Simulation summary

crystal, symmetry, theory, remark, result
SbP4O12, C2/c, r2SCAN, -, computed minimum vertical gap between the valence and conduction bands 0.53 eV; computed Eg (with SOC) 0.50 eV
Ni2In-type CaH2, -, r2SCAN, -, computed minimum vertical gap between the valence and conduction bands 2.82 eV
inverse weberite MnFeF5·2H2O, -, HSE06, -, computed minimum vertical gap between the valence and conduction bands 2.58 eV
Na3Er2TmTe6 (sodium erbium thulium telluride), C2/m, r2SCAN+rVV10, 4f levels left out, computed minimum vertical gap between the valence and conduction bands 2.15 eV; computed Eg (with SOC) 1.17 eV; computed SOC-corrected minimum direct gap 2.01 eV
C24H32N10O10Zn, P-1, HSE06, -, computed minimum vertical gap between the valence and conduction bands 3.54 eV; computed Eg (with SOC) 3.51 eV
Cs2RbTiCl6, C2/m, HSE06, -, computed minimum vertical gap between the valence and conduction bands 2.73 eV
CdThBr6 (cadmium thorium bromide), R-3, HSE06, -, computed minimum vertical gap between the valence and conduction bands 4.14 eV; computed Eg (with SOC) 4.02 eV; computed SOC-corrected minimum direct gap 4.08 eV
CrBrCl2, C2/m, r2SCAN+U+rVV10, -, computed minimum vertical gap between the valence and conduction bands 2.34 eV
Ba2FeF6, Cmce, HSE06, -, computed minimum vertical gap between the valence and conduction bands 4.58 eV
PbS2O3, Pbca, HSE06, -, computed minimum vertical gap between the valence and conduction bands 4.81 eV; computed Eg (with SOC) 4.12 eV; computed SOC-corrected minimum direct gap 4.12 eV
Cs2Fe(CO3)2, C2/m, HSE06, -, computed minimum vertical gap between the valence and conduction bands 4.02 eV
CsSn2MoF8, P-1, r2SCAN+U, -, computed minimum vertical gap between the valence and conduction bands 3.54 eV; computed Eg (with SOC) 3.21 eV
Na2TiV2O6, C2/m, HSE06, -, computed minimum vertical gap between the valence and conduction bands 2.41 eV
CsCaTbBr6 (cesium calcium terbium bromide), P-31c, HSE06, 4f levels left out, computed minimum vertical gap between the valence and conduction bands 5.96 eV
CaV2O2F8, C2/m, HSE06, -, computed minimum vertical gap between the valence and conduction bands 5.33 eV; computed Eg (with SOC) 5.25 eV
Li3SbS4, Pmn21, HSE06, -, computed minimum vertical gap between the valence and conduction bands 3.42 eV; computed Eg (with SOC) 3.34 eV; computed SOC-corrected minimum direct gap 3.40 eV
Sr2MgRuO6 (strontium magnesium ruthenium oxide), C2/m, HSE06, -, computed minimum vertical gap between the valence and conduction bands 1.10 eV
C12H14Cl2N2Zn, C2/c, HSE06, -, computed minimum vertical gap between the valence and conduction bands 5.06 eV; computed Eg (with SOC) 4.89 eV
BaCuInSe3, Cmcm, r2SCAN+rVV10, -, computed minimum vertical gap between the valence and conduction bands 0.26 eV
BaGa2(P2O7)2, P-1, HSE06, -, computed minimum vertical gap between the valence and conduction bands 7.07 eV; computed Eg (with SOC) 6.95 eV
NpTa3O10 (neptunium tantalum oxide), Fddd, HSE06, -, computed minimum vertical gap between the valence and conduction bands 4.05 eV
Am6MoO12, R-3, HSE06, -, computed minimum vertical gap between the valence and conduction bands 1.19 eV
SrCoN (strontium cobalt nitride), P42/mmc, HSE06, -, computed minimum vertical gap between the valence and conduction bands 0.62 eV
NaGeO(AsO4), C2/c, r2SCAN, -, computed minimum vertical gap between the valence and conduction bands 3.18 eV
Rb2PdCl4, P4/mmm, HSE06, -, computed minimum vertical gap between the valence and conduction bands 3.24 eV; computed Eg (with SOC) 3.16 eV
TlCuRhBr6, C2, HSE06, -, computed minimum vertical gap between the valence and conduction bands 1.45 eV; computed Eg (with SOC) 1.39 eV
Rb2KMgF6 (rubidium potassium magnesium fluoride), I4/m, HSE06, -, computed minimum vertical gap between the valence and conduction bands 0.38 eV
Sr2CrSnO6 (strontium chromium tin oxide), C2/m, HSE06, -, computed minimum vertical gap between the valence and conduction bands 2.06 eV; computed Eg (with SOC) 2.06 eV
Cu3NbTe2Se2, Cmm2, HSE06, -, computed minimum vertical gap between the valence and conduction bands 2.12 eV; computed Eg (with SOC) 1.52 eV; computed SOC-corrected minimum direct gap 2.11 eV
Gd(IO3)3, P21/c, HSE06, -, computed minimum vertical gap between the valence and conduction bands 4.99 eV; computed Eg (with SOC) 4.90 eV
Ba2LaGaS5 (barium lanthanum gallium sulfide), P-1, HSE06, -, computed minimum vertical gap between the valence and conduction bands 3.31 eV; computed Eg (with SOC) 3.12 eV
CrTa2O6 (chromium tantalum oxide), P21/c, r2SCAN+U, -, computed minimum vertical gap between the valence and conduction bands 0.65 eV; computed Eg (with SOC) 0.38 eV